Simulation summary

tetragonal ZrHfCSi (110) (space group P4/mmm) (slab thickness = 5.0 Å) was studied in HSE06, where its density of states N(E) averaged over approximately E$_F$ ± 0.2 eV equals 0.144 states/eV per atom.
tetragonal TiY$_8$ (101) (space group I4/mmm) (slab thickness = 8.8 Å) was studied in optPBE-vdW, where its density of states N(E) averaged over approximately E$_F$ ± 0.2 eV equals 1.823 states/eV per atom.
Within PBEsol, a (001) film of IrSbAs (about 9 Å thick (on the ordered crystal's own axes), with P for the outermost As) is found to have a density of states N(E) averaged over approximately E$_F$ ± 0.2 eV of 0.421 states/eV per atom.
Within rev-vdW-DF2, tetragonal InRh$_3$Mg$_2$ (110) (space group P4/mmm) (slab thickness = 4.4 Å) is found to have a density of states N(E) averaged over approximately E$_F$ ± 0.2 eV of 1.470 states/eV per atom.
The (100) surface of TaVMo (space group P4/nmm) (7.8 Å film) was studied in r²SCAN, where its density of states N(E) averaged over approximately E$_F$ ± 0.2 eV equals 0.838 states/eV per atom.
A (110) surface slab of AlPt$_2$Mn (~12 Å thick) was studied in BEEF-vdW (remark: not the ground state), where its density of states N(E) averaged over approximately E$_F$ ± 0.2 eV equals 0.433 states/eV per atom, its spin polarization near the Fermi level equals -19.57 % and its highest spin magnetic moment among all atomic sites equals 4.114 μ_B.
The (110) surface of MgScZr2 (space group P4mm) (6.7 Å film) was studied in r2SCAN+SOC, where its density of states N(E) averaged over approximately E$_F$ ± 0.2 eV equals 1.386 states/eV per atom.
Within HSE06, rhombohedral CuPtBa$_2$ (11$\bar{2}$0) (space group R3m) (slab thickness = 4.4 Å) is found to have a density of states N(E) averaged over approximately E$_F$ ± 0.2 eV of 0.804 states/eV per atom.
Within r²SCAN, orthorhombic Co$_7$Ti$_2$ (001) (space group Fmmm) (slab thickness = 11.6 Å) (remark: doubtful) is found to have a density of states N(E) averaged over approximately E$_F$ ± 0.2 eV of 0.974 states/eV per atom, a spin polarization near the Fermi level of -46.87 % and a highest spin magnetic moment among all atomic sites of 1.895 μ_B.
The (10-10) surface of Ti3Ni3Ge2Si (space group P-62m) (10.7 Å film) was studied in r²SCAN, where its density of states N(E) averaged over approximately E$_F$ ± 0.2 eV equals 0.794 states/eV per atom.
Within r2SCAN+D3(BJ), a 2D slab of orthorhombic NbGeTe$_4$ (space group Cmc2$_1$) (thickness of 2 layers) is found to have a density of states N(E) averaged over approximately E$_F$ ± 0.2 eV of 0.387 states/eV per atom.
Within r²SCAN, tetragonal Sn$_2$AgPdLa (100) (space group P4/nmm) (slab thickness = 9.1 Å) is found to have a density of states N(E) averaged over approximately E$_F$ ± 0.2 eV of 0.639 states/eV per atom.